DFT results

[LC-ωPBE-D3(BJ)/SMD//B3LYP-D4 with no outer waters] aqueous conversion of [Ge(H2SiO4)(OH)4]²⁻ (trigonal bipyramidal, singlet, ligand bound by 1 O, protonated at O ×2) to [Ge(H3SiO4)(OH)5]²⁻ (octahedral, singlet, ligand bound by 1 O, protonated at O ×3), balanced by liquid water; ligand, in any protonation state: silicate (remark: not checked against measurements): standard Gibbs free energy change at 25 °C = 9.4 kJ/mol
[DFT-LDA] Pca2₁ Hf0.5Zr0.5O2 with 6.25% Ho on cation sites, compensated by vacancies on 1.56% of O sites, fully relaxed (zero stress), one Hf15Zr15Ho2O63 SQS realization, single ferroelectric domain, Voigt axes 1 ∥ long lattice vector and 3 ∥ P counted from fluorite (remark: not checked against measurements): elastic stiffness constant C44 = 85 GPa, elastic stiffness constant C55 = 85 GPa, elastic stiffness constant C66 = 121 GPa
[r2SCAN meta-GGA] amorphous Ga2O3, O atom (neighbours Ga at 1.84 Å (which has 3 O), Ga at 1.94 Å (5 O), Ga at 1.99 Å (6 O); 2.9 Å from the defect) at an O vacancy (charge +1; the missing O was bonded to 3 Ga; nearest metals Ga at 1.6 Å, Ga at 1.9 Å, Ga at 2.3 Å, Ga at 3.0 Å and Ga at 3.7 Å) (remark: not checked against measurements; a learned potential made the glass; this form is never the stable one in HSE06): ¹⁷O Fermi contact term = -43.3 MHz, ¹⁷O hyperfine tensor eigenvalue closest to zero = -32.6 MHz, principal ¹⁷O hyperfine coupling constant of intermediate magnitude = -33.0 MHz, principal ¹⁷O hyperfine coupling constant of largest magnitude = -64.3 MHz
[rev-vdW-DF2] MoI2(ads) → MoI(ads) + I(ads) on the Mo(110) surface (remark: this method missed its lab check; a bond is so stretched that an adsorbate may be little more than its pieces): forward barrier Ea,fwd, referenced to the adsorbed reactant = 0.42 eV